Computed values

Within DFT-PBEsol, MnFeAl2 (space group P4/mmm, no. 123) ((100)-plane biaxial strain: +2%) (remark: without LO-TO splitting) is found to have a highest zone-center phonon of 340 cm⁻¹.

Within hybrid DFT (HSE06), MgRuGa (space group Pmmm, no. 47) (remark: without LO-TO splitting) is found to have a highest zone-center phonon of 313 cm⁻¹.

Within DFT-PBEsol, MgScCu4 (space group F-43m, no. 216) (+1% [111] uniaxial strain) (remark: without LO-TO splitting) is found to have a highest zone-center phonon of 306 cm⁻¹.

Within DFT (r2SCAN), Ba4SeS2Te (space group Pmmm, no. 47) (+1.5% [001] uniaxial strain) (remark: without LO-TO splitting) is found to have a highest zone-center phonon of 194 cm⁻¹.